crystal & space group & observed & theory & remark & result \\
\hline
SrPt2Sb2 & C2/m & SrPt2Sb2 (phase not stated): band gap 0 eV (a metal, no gap) & hybrid DFT (HSE06) & - & calculated band gap with spin-orbit coupling 0.00 eV \\
wurtzite-stannite SnHgAg$_{2}$Se$_{4}$ & - & - & r²SCAN+rVV10 & - & colour CIELAB (L*) 60; colour CIELAB (a*) 2; colour CIELAB (b*) -4; colour CIELAB (C*) 4 \\
monoclinic Zn$_{2}$Au$_{4}$Mg$_{5}$ & C2/m & - & DFT (r2SCAN) & - & states at Fermi level with spin-orbit coupling 0.23 per eV per atom \\
tetragonal Ga$_{2}$PtNiLa & P4/nmm & - & DFT (r2SCAN) & - & field gradient Vzz (La) 4.18 ×10²¹ V/m²; field gradient's asymmetry (La) 0.00; quadrupole coupling size (La) 20.8 MHz; highest NQR line (La) 4.47 MHz; field gradient Vzz (Ni) 3.78 ×10²¹ V/m²; field gradient's asymmetry (Ni) 0.00 \\
tetragonal CdTl$_{4}$I$_{6}$ & P4/mnc & - & r²SCAN+rVV10 & - & electron density of states mass 0.35 m_e; effective density of conduction states at 300 K 5.1e+18 per cm³; distance to the next conduction band 0.06 eV; hole mass 0.63 m_e; hole density of states mass 0.63 m_e; effective density of valence states at 300 K 1.2e+19 per cm³ \\
Tl2U3O8(TeO3)2 & P-1 & - & DFT (r2SCAN) & - & electron mass (at 2° from a) 15 m_e \\
tetragonal Pt$_{8}$Cr$_{2}$P & P4/mmm & - & DFT (r2SCAN) & - & states at Fermi level with spin-orbit coupling 0.82 per eV per atom; cohesive energy with spin-orbit coupling 5.05 eV/atom \\
Mo2Fe & I4/mcm & - & DFT (r2SCAN) & - & electrons per atom (filled shells, Mo 4d) 5.2; band centre from the Fermi level (filled shells, Mo 4d) -2.46 eV; electrons per atom (filled shells, Fe 3d) 6.8; band centre from the Fermi level (filled shells, Fe 3d) -2.34 eV \\
rhombohedral MgY$_{3}$Ca$_{3}$Te$_{8}$ & R$\bar{3}$m & - & r²SCAN+rVV10 & - & volume 31.8 Å³ per atom \\
orthorhombic Y$_{3}$BSe$_{6}$ & Cmc2$_{1}$ & - & r²SCAN+rVV10 & - & distance to the next valence band 0.00 eV \\
trigonal AmLi$_{3}$P$_{2}$ & P$\bar{3}$m1 & - & DFT (r2SCAN) & - & absorption of a small sphere in water (400 to 700 nm) 10 μm²/μm³; absorption of a small sphere in water (700 to 1350 nm) 11 μm²/μm³ \\
Ba5AuIn4 & P4/mmm & - & DFT (r2SCAN) & - & electrons per atom (filled shells, In 5p) 2.6; band centre from the Fermi level (filled shells, In 5p) -1.00 eV \\
TaW2Mo & Immm & - & DFT (r2SCAN) & - & reflectance (450 nm) 52 %; reflectance (550 nm) 54 %; reflectance (633 nm) 57 %; reflectance (650 nm) 58 % \\
rhombohedral W$_{2}$NiLa$_{2}$Ra$_{2}$O$_{12}$ & R$\bar{3}$m & - & r²SCAN+U shifted to the HSE06 gap & - & onset of direct absorption at 1 per μm 4.26 eV; calculated onset above band gap 0.16 eV; onset of direct absorption at 10 per μm 5.01 eV; direct absorption at 589 nm 0.00 per μm; efficiency of an ideal solar cell 0.5 μm thick by direct absorption 0.0 % \\
orthorhombic ZnNdCsSe$_{3}$ & Cmcm & - & r²SCAN+rVV10 & 4f levels left out & calculated band gap 2.40 eV \\
Au6InSn & P4/mmm & - & DFT (r2SCAN) & - & mean Bader charge (Au) -0.28 e; mean Bader charge (In) 0.93 e; mean Bader charge (Sn) 0.78 e \\
rhombohedral Y$_{2}$SiTe & R$\bar{3}$m & - & r²SCAN+rVV10 & - & calculated band gap with spin-orbit coupling 0.00 eV \\
monoclinic Cu$_{2}$PO$_{4}$F & C2/c & - & r²SCAN shifted to the HSE06 gap & - & refractive index at 589 nm (at 57° from a) 1.83; refractive index at 589 nm (at 27° from c) 1.85; refractive index at 589 nm (nearly perpendicular to the ac plane) 1.88 \\
CsLiSnTe2 & C2/m & - & r²SCAN+rVV10 & - & volume 39.1 Å³ per atom \\
monoclinic Ag$_{2}$SiTe$_{3}$ & Cc & - & r²SCAN+rVV10 & - & elastic constant (C44) 14.1 GPa; elastic constant (C55) 7.6 GPa; elastic constant (C66) 13.8 GPa; elastic constant (C15) 11.4 GPa; elastic constant (C25) -2.3 GPa; elastic constant (C35) 0.6 GPa \\
orthorhombic FeV$_{2}$Si & Ama2 & - & DFT (r2SCAN) & - & log moment slope with log volume 4.24; hydrostatic bulk modulus 177 GPa \\
Pr3Si2S8Br & C2/c & - & DFT (r2SCAN) & 4f levels left out & gap slope with pressure -15.9 meV/GPa; calculated gap slope with log volume 0.79 eV; calculated least direct gap slope with log volume 1.17 eV; hydrostatic bulk modulus 49.5 GPa \\
monoclinic C$_{8}$H$_{20}$F$_{4}$O$_{4}$Te & P2$_{1}$ & - & r²SCAN+rVV10 & - & energy above hull 208 meV/atom; cohesive energy 4.00 eV/atom; density 1.92 g/cm³; formation energy with spin-orbit coupling -0.596 eV/atom \\
orthorhombic BiBa$_{2}$As$_{2}$ & Immm & - & r²SCAN+rVV10 & - & elastic constant (C44) 17.4 GPa; elastic constant (C55) 36.4 GPa; elastic constant (C66) 10.8 GPa \\